formula & space group & system & theory & remark & result \\
\hline
BaCa$_2$Zn$_2$Ga$_2$ & R$\bar{3}$m & (11$\bar{2}$0) face, t$_{film}$ = 4.5 Å & PET-MAD-S 1.6 (machine-learned potential) & - & surface energy 0.66 J/m² \\
PbF$_3$ & I4/mmm & - & PBEsol & - & mean electron mass 0.42 electron masses \\
KGaPH & P3m1 & - & r2SCAN+D3(BJ)-ATM & - & mean electronic relative permittivity 5.871; long-wavelength refractive index (mean over directions) 2.423 \\
ZrPd$_2$Cu & Pmmn & (100) face, t$_{film}$ = 6.8 Å & HSE06 & doubtful: it includes the strain energy of another functional's geometry & surface energy 1.57 J/m² \\
Y$_8$PtGe$_3$Te$_4$ & R$\bar{3}$m & neutral Ge-site vacancy, supercell size: 32 atoms & BEEF-vdW & - & density of states within about 0.4 eV of the Fermi level 0.523 states/eV per atom \\
Ta10Ge7 & P-31m & (10-11) surface, 8.4 Å film & PET-MAD-S 1.6 (machine-learned potential) & - & surface energy 2.05 J/m² \\
Mg8N4HF3 & R-3m & - & HSE06+BSE & - & binding energy of the lowest direct exciton 0.614 eV; energy of the lowest bright exciton 2.836 eV; onset of strong absorption (10 per μm) 2.754 eV; reflectance at 589 nm 12.76 %; refractive index at 589 nm 2.111 \\
Tl2MoO4 & C2 & W substituting for Mo, 1 in 4 & SCAN+rVV10 & - & computed widest gap near the Fermi level 3.478 eV; computed gap between filled and empty levels 3.478 eV \\
Ca2Zn2SiGe & P-6m2 & (11-20) surface, 8.4 Å film & PBEsol & - & surface energy 1.19 J/m² \\
Y$_2$CuAs$_2$ & P6$_3$/mmc & La on the Y site, 1 of 12 replaced & vdW-DF3-opt1 & - & substitution energy 0.15 eV \\
TiAgIn & P63/mmc & (11-20) surface, 7.0 Å film & HSE12s & - & density of states within about 0.2 eV of the Fermi level 0.719 states/eV per atom \\
RuIr$_4$Co$_3$ & P4/mmm & (110) face, t$_{film}$ = 5.6 Å & PET-OMat-S (machine-learned potential) & - & surface energy 2.82 J/m² \\
Y$_6$AsS$_5$ & C2/m & - & HISS & - & density of states within about 0.4 eV of the Fermi level 0.341 states/eV per atom \\
Rb$_2$KTa$_3$O$_9$ & P3m1 & - & HSE06 & - & mean electron mass 0.52 electron masses \\
Zr6Al2P & P-62m & (10-10) surface, 19.5 Å film & r2SCAN & - & mean distance to the nearest neighbour 2.786 Å; distance between the film's outermost nuclei 17.79 Å; shortest distance between two atoms 2.652 Å \\
V$_2$RhPd$_2$ & I4/mmm & (110) face, t$_{film}$ = 3.8 Å & r2SCAN & - & surface energy 2.27 J/m² \\